Calculated properties

Calculations on Ag substituting for Cu in CuAl6 [I4/mmm] (1 in 5) with LAK yield an electronic DOS in a window of about ±0.4 eV centered on the Fermi energy of 0.317 states/eV per atom.

Calculations on a tantalum-on-titanium substitution in tetragonal MgPdTi [P4/nmm] (1/8 substitution) with r²SCAN+D3(BJ) yield an electronic DOS in a window of about ±0.4 eV centered on the Fermi energy of 0.503 states/eV per atom.

Calculations on neutral boron in an interstitial position in rhombohedral CPd2V2 [R-3m] (calculated in a cell of 35 atoms) with PBEsol yield an electronic DOS in a window of about ±0.4 eV centered on the Fermi energy of 0.824 states/eV per atom.

With PBEsol, we obtain for a neutral vacant gallium site (9-fold site) in trigonal Co2Ga4Hf3 [P3] (calculated in a cell of 27 atoms) an electronic DOS in a window of about ±0.4 eV centered on the Fermi energy of 0.560 states/eV per atom.

With r²SCAN+rVV10+SOC, we obtain for Ir substituting for Si in ZrNi2Si2 [I4/mmm] (1 in 10) an electronic DOS in a window of about ±0.4 eV centered on the Fermi energy of 0.587 states/eV per atom.

With HSEsol, we obtain for tetragonal As2Ni4SbSr [P4/mmm] an electronic DOS in a window of about ±0.4 eV centered on the Fermi energy of 0.526 states/eV per atom.

Calculations on a neutral vacant lanthanum site in tetragonal IrLa2Ni3Sn4 [P-4m2] (calculated in a cell of 30 atoms) with BEEF-vdW yield an electronic DOS in a window of about ±0.4 eV centered on the Fermi energy of 0.684 states/eV per atom.

With PBEsol, we obtain for an iridium-on-niobium substitution (5-fold site) in γ-N3Nb4 [I4/mmm] (1/20 substitution) an electronic DOS in a window of about ±0.4 eV centered on the Fermi energy of 0.439 states/eV per atom.

With r²SCAN, we obtain for a neutral vacant scandium site (next to 3 As and 3 Te) in rhombohedral As3SSc8Te4 [R-3m] (calculated in a cell of 32 atoms) an electronic DOS in a window of about ±0.4 eV centered on the Fermi energy of 0.415 states/eV per atom.

With r²SCAN, we obtain for a cadmium-on-gold substitution in monoclinic Au4Y [C2/m] (1/24 substitution) an electronic DOS in a window of about ±0.4 eV centered on the Fermi energy of 0.250 states/eV per atom.

Calculations on a gold-on-vanadium substitution in cubic Ir3V [Pm-3m] (1/8 substitution) with rev-vdW-DF2 yield an electronic DOS in a window of about ±0.4 eV centered on the Fermi energy of 0.734 states/eV per atom.

With PBEsol, we obtain for an arsenic-on-tin substitution (site 2 of 4) in orthorhombic Ge3Si3Sn4 [Imm2] (As doping level: 12.5%) (remark: doubtful: the average over energy may be far from the value at the Fermi level itself, and can even change the other way) an electronic DOS in a window of about ±0.4 eV centered on the Fermi energy of 0.238 states/eV per atom.

With HSE06, we obtain for a neutral Zr-on-Nb antisite in ZrTi4NbN6 [P3m1] (48-atom cell) (remark: doubtful: the cells may differ in a second way, such as a distortion that only some of them made, so their differences needn't come from the stated change) an electronic DOS in a window of about ±0.4 eV centered on the Fermi energy of 0.318 states/eV per atom.

With HSE06, we obtain for Hg substituting for In (9-fold site) in LaPtIn3 [I4mm] (1 in 15) an electronic DOS in a window of about ±0.4 eV centered on the Fermi energy of 0.398 states/eV per atom.

With rVV10, we obtain for a neutral Se-on-Sn antisite (site 2 of 2) in TaTi2Sn2Se10 [P3m1] (45-atom cell) an electronic DOS in a window of about ±0.4 eV centered on the Fermi energy of 0.392 states/eV per atom.

Calculations on a (100)-oriented monoclinic SrZn3 surface [C2/m] (15.2 Å thick film) with r²SCAN+rVV10 yield an electronic DOS in a window of about ±0.4 eV centered on the Fermi energy of 0.494 states/eV per atom.

Calculations on rhombohedral AgGaZn2 [R3m] with LDA yield an electronic DOS in a window of about ±0.4 eV centered on the Fermi energy of 0.283 states/eV per atom.

With r²SCAN, we obtain for a manganese-on-aluminum substitution in B2 cobalt monoaluminide [Pm-3m] (Mn doping level: 3.12%) an electronic DOS in a window of about ±0.4 eV centered on the Fermi energy of 0.342 states/eV per atom, a spin polarization near the Fermi level of 17.42 %, a total magnetization of the cell of 6.411 μ_B and a maximum local spin moment of 3.456 μ_B.

Calculations on Ag substituting for Cu (site 2 of 5) in Y2Cu7Al [P-4m2] (1 in 28) with GAM yield an electronic DOS in a window of about ±0.4 eV centered on the Fermi energy of 0.547 states/eV per atom.

Calculations on Pt substituting for Ag in AgCu6 [I4/mmm] (1 in 5) with r²SCAN yield an electronic DOS in a window of about ±0.4 eV centered on the Fermi energy of 0.277 states/eV per atom.

With PBEsol, we obtain for C40 vanadium digermanide an electronic DOS in a window of about ±0.4 eV centered on the Fermi energy of 0.528 states/eV per atom.

Calculations on Ta substituting for Y (12-fold site) in Y4RuIr [C2/c] (1 in 16) with PBEsol yield an electronic DOS in a window of about ±0.4 eV centered on the Fermi energy of 0.838 states/eV per atom.

Calculations on a neutral gallium antisite on the sulfur site in tetragonal GaHfS [P4/nmm] (calculated in a cell of 24 atoms) with r²SCAN yield an electronic DOS in a window of about ±0.4 eV centered on the Fermi energy of 0.273 states/eV per atom.

Calculations on Br substituting for Te in Ir2AuTe4 [Fd-3m] (1 in 32) with r²SCAN yield an electronic DOS in a window of about ±0.4 eV centered on the Fermi energy of 0.351 states/eV per atom.